Simulation summary

r²SCAN+rVV10 predicts that a top Ti atom (originally bonded to 4 O and 2 F) carrying 2 HCOO (the surface has 2 F fewer) on fluorinated anatase TiO2(101), with 10.3 F per nm² (1.16 nm² cell) has a net Bader charge on the Ti atom of 2.38 e, a net Bader charge of all ligands of -1.17 e, a Δz of the Ti atom (positive outward) of 0.70 Å, a shortest Ti–surface bond length of 1.94 Å and a CN of Ti to the surface (remaining bonds, excluding ligands) of 3.